Computed values

cubic Y2O3 in No. 206, O(i)–Ge(Y) complex, charge +1, C1 symmetry, local vibrational mode: the only one found about its light atoms, mainly a stretch of O-O / r²SCAN / squared amplitude of the normalized mass-weighted eigenvector on one O atom at a distance of 1.47 Å from the defect O 0.53 / mode kinetic energy fraction on the defect O 0.46 / angle of the mode eigenvector to a ⟨110⟩ axis at the defect's oxygen atom 7 °
zinc-blende GaAs in No. 216, Ga(As)–Be(Ga) complex, charge -1, C3v symmetry, local vibrational mode: the 2nd highest of 2 / r²SCAN (remark: may lie within the host's longitudinal optical band) / mode kinetic energy fraction on the defect Be 0.84 / proportion of the vibrational mode's kinetic energy carried by an As neighbour 2.21 Å away from the Be of the defect (greatest share of 3 such neighbours) 0.02 / KE(As)/KE(mode) for As at 2.21 Å from defect Be (2nd highest ratio of 3 such atoms) 0.02 / fraction of the mode's kinetic energy on an As atom 2.21 Å from the defect's Be (3rd largest fraction among 3 such atoms) 0.02 / angle of the mode eigenvector to a ⟨111⟩ axis at the defect's beryllium atom 0 °
wurtzite GaN, Be(i)–Fe(Ga) complex, charge +1, Cs symmetry, local vibrational mode: the 5th highest of 7, in a phonon gap / r²SCAN / mode kinetic energy fraction on the defect Be 0.47 / fraction of the mode's kinetic energy on one N atom 1.79 Å from the defect Be atom 0.23 / proportion of the vibrational mode's kinetic energy carried by an N neighbour 1.64 Å away from the Be of the defect (greater share of 2 such neighbours) 0.06 / fraction of the mode's kinetic energy on an N atom 1.64 Å from the defect's Be (smaller fraction of 2 such atoms) 0.05 / fractional contribution to the mode kinetic energy from a Ga neighbour 2.28 Å away from the Be of the defect 0.03 / fractional contribution to the mode kinetic energy from a Ga neighbour 2.27 Å away from the Be of the defect 0.02
wurtzite ZnO in P63mc, Al on Zn's site next to Sn on Zn's site, charge +1, Cs symmetry, local vibrational mode: the 5th highest of 7, in a phonon gap / r²SCAN (remark: the structure may be metastable in r2SCAN) / mode kinetic energy fraction on the defect Al 0.20 / fractional contribution to the mode kinetic energy from an O atom in the neighbourhood of the defect 0.14 / fraction of the mode's kinetic energy on one O atom 1.79 Å from the defect Al atom 0.12 / fraction of the mode's kinetic energy on one O atom 1.76 Å from the defect Al atom 0.10 / proportion of the vibrational mode's kinetic energy carried by an O neighbour 1.78 Å away from the Al of the defect (greater share of 2 such neighbours) 0.09 / fraction of the mode's kinetic energy on an O atom 1.78 Å from the defect's Al (smaller fraction of 2 such atoms) 0.08
4H-SiC, substitutional vanadium on the Si site adjacent to a Si-on-C antisite defect, 4H polytype, charge +3, Cs symmetry, local vibrational mode: the 4th highest of 4, mostly of atoms other than the defect's Si, in a phonon gap / r²SCAN / higher of the kinetic energy distribution (KED) fractions for the 2 carbon atoms 1.92 Å from the defect's silicon 0.22 / modal KE fraction (nearby C, maximum of 3 values) 0.17 / normalized kinetic energy distribution (KED) weight of the C atom contributing 2nd most to the mode out of 3 nearby 0.12 / lesser of the fractional contributions to the mode kinetic energy from the 2 C neighbours 1.92 Å away from the Si of the defect 0.10 / squared amplitude of the normalized mass-weighted eigenvector on a nearby C atom (3rd largest value among 3 such atoms) 0.08
rutile GeO2 in P42/mnm, F on O's site next to Si on Ge's site, charge +1, C2v symmetry, local vibrational mode: the 2nd highest of 2, in a phonon gap / r²SCAN (remark: may lie within the host's longitudinal optical band) / fraction of the mode's kinetic energy on an O atom 1.77 Å from the defect's Si (3rd largest fraction among 4 such atoms) 0.06 / weight in the mode's kinetic energy distribution (KED) of a single O at 1.77 Å from the defect Si, 4th highest of 4 such atoms 0.05 / mode kinetic energy fraction on the defect F 0.02
wurtzite AlN in P63mc, Ca on Al's site next to Si on Al's site, charge +1, C1 symmetry, local vibrational mode: the only one, mainly a stretch of N-Si / r²SCAN (remark: may lie within the host's longitudinal optical band) / fraction of the mode's kinetic energy on one N atom 1.71 Å from the defect Si atom 0.62 / mode kinetic energy fraction on the defect Si 0.18
zinc-blende GaP, H(i)–N(P) complex, charge 0, C3v symmetry, local vibrational mode: the highest of 4, mainly a stretch of N-H / r²SCAN / mode kinetic energy fraction on the defect H 0.93 / mode kinetic energy fraction on the defect N 0.07 / angle of the mode eigenvector to a ⟨111⟩ axis at the defect's hydrogen atom 0 °